First-principles data

Within RPBE, an ordered alloy with Ge substituting for 1 of 8 Al atoms in aluminum nitride (AlN) (P6<sub>3</sub>mc, #186) (WZ structure, P3m1 Al<sub>7</sub>GeN<sub>8</sub> cell, charge state q = 0, (10-10)[-12-10] shear loading, other σ<sub>ij</sub> = 0) (remark: not checked against measurements; earlier instabilities weren't tested) is found to have an ideal shear strength (first maximum of the true stress) of 16.1 GPa, a γ<sub>eng</sub> at τ<sub>peak</sub> of 24.5 % and a relative change in ideal shear strength τ<sub>max</sub> vs. the pure host of -10.6 %.

Ge (Fd-3m, #227) (sheared along [11-2] on the (111) plane with hydrostatic pressure held at 8 GPa, remaining stresses relaxed, stress and strain referenced to the hydrostatically compressed crystal) was studied in r²SCAN (remark: not checked against measurements), where its ideal shear strength (first maximum of the true stress) equals 5.71 GPa and its γ<sub>eng</sub> at τ<sub>peak</sub> equals 24.5 %.